DFT results

Q: What does PBEsol give for HfZr3GeO10 in R3m?
A: The theoretical minimum direct energy gap is 2.391 eV.

Task: estimate the M06-HF result for stannite Cu2ZnSiTe4 in No. 121 (+2.4% (001) biaxial strain).
Answer: theoretical minimum direct energy gap 5.782 eV
Experiment gives unstrained Cu2ZnSiTe4 (stannite, I-42m) a band gap of 1.47 eV (300 K, direct).

Q: What does GW (G₀W₀@HSE06) give for C2H4N4 in No. 14 (under an applied pressure of 1.5 GPa)?
A: The theoretical minimum direct energy gap is 8.171 eV.

Task: estimate the HSE06 result for CaAs in No. 189.
Answer: theoretical minimum direct energy gap 1.589 eV